hexagonal Ta₂CuGa₃ in P6₃/mmc; r²SCAN; CIE L*: 77; CIELAB a*: -2; CIELAB yellow-blue coordinate b*: 2; CIE 1976 a,b chroma: 3
tetragonal SrZn₄Sn₃ in P4/mmm; r²SCAN; CIE L*: 80; CIELAB a*: 0.00; CIELAB yellow-blue coordinate b*: -6; CIE 1976 a,b chroma: 6